DFT results

## hexagonal LaCuPb [P6$_3$/mmc]
DFT (r2SCAN) results
bare plasma frequency ω$_{pl}$: 1.99 eV
rms electron group velocity at E$_F$: 4.96 ×10⁵ m/s
electrical resistivity times electron MFP: 65.9 ×10⁻¹⁶ Ω m²
minimum plasma frequency: 1.35 eV
maximum plasma energy ħω_p: 2.24 eV
best-axis ρλ: 53.4 ×10⁻¹⁶ Ω m²

## monoclinic Tl$_2$Cu$_3$Br$_8$ [C2/m]
r2SCAN+U+rVV10 results
bare plasma frequency ω$_{pl}$: 1.68 eV
rms electron group velocity at E$_F$: 2.91 ×10⁵ m/s
electrical resistivity times electron MFP: 53.3 ×10⁻¹⁶ Ω m²
minimum plasma frequency: 1.12 eV
maximum plasma energy ħω_p: 2.09 eV
best-axis ρλ: 35.5 ×10⁻¹⁶ Ω m²

## tetragonal SrMg$_2$Au$_4$ [I4/mmm]
DFT (r2SCAN) results
bare plasma frequency ω$_{pl}$: 5.11 eV
rms electron group velocity at E$_F$: 9.29 ×10⁵ m/s
electrical resistivity times electron MFP: 18.8 ×10⁻¹⁶ Ω m²
minimum plasma frequency: 4.81 eV
maximum plasma energy ħω_p: 5.26 eV
best-axis ρλ: 17.7 ×10⁻¹⁶ Ω m²

## hexagonal Am$_2$Ge [P$\bar{6}$2m]
DFT (r2SCAN) results
bare plasma frequency ω$_{pl}$: 1.03 eV
rms electron group velocity at E$_F$: 1.28 ×10⁵ m/s
electrical resistivity times electron MFP: 73.6 ×10⁻¹⁶ Ω m²
minimum plasma frequency: 0.88 eV
maximum plasma energy ħω_p: 1.28 eV
best-axis ρλ: 58.5 ×10⁻¹⁶ Ω m²

## monoclinic Y$_6$Sb$_5$Te [C2/m]
r2SCAN+rVV10 results
bare plasma frequency ω$_{pl}$: 3.06 eV
rms electron group velocity at E$_F$: 7.44 ×10⁵ m/s
electrical resistivity times electron MFP: 39.4 ×10⁻¹⁶ Ω m²
minimum plasma frequency: 3.01 eV
maximum plasma energy ħω_p: 3.13 eV
best-axis ρλ: 37.3 ×10⁻¹⁶ Ω m²

## hexagonal HoCuAl [P$\bar{6}$2m]
DFT (r2SCAN) results
bare plasma frequency ω$_{pl}$: 3.91 eV
rms electron group velocity at E$_F$: 4.24 ×10⁵ m/s
electrical resistivity times electron MFP: 14.6 ×10⁻¹⁶ Ω m²
minimum plasma frequency: 3.57 eV
maximum plasma energy ħω_p: 4.52 eV
best-axis ρλ: 11.3 ×10⁻¹⁶ Ω m²

## monoclinic Y$_2$PtGeSi [C2/m]
DFT (r2SCAN) results
bare plasma frequency ω$_{pl}$: 2.83 eV
rms electron group velocity at E$_F$: 3.33 ×10⁵ m/s
electrical resistivity times electron MFP: 23.9 ×10⁻¹⁶ Ω m²
minimum plasma frequency: 2.37 eV
maximum plasma energy ħω_p: 3.05 eV
best-axis ρλ: 19.5 ×10⁻¹⁶ Ω m²

## trigonal GeSb$_4$Te$_4$ [P$\bar{3}$m1]
r2SCAN+rVV10 results
bare plasma frequency ω$_{pl}$: 0.64 eV
rms electron group velocity at E$_F$: 4.36 ×10⁵ m/s
electrical resistivity times electron MFP: 568 ×10⁻¹⁶ Ω m²
minimum plasma frequency: 0.35 eV
maximum plasma energy ħω_p: 0.75 eV
best-axis ρλ: 427 ×10⁻¹⁶ Ω m²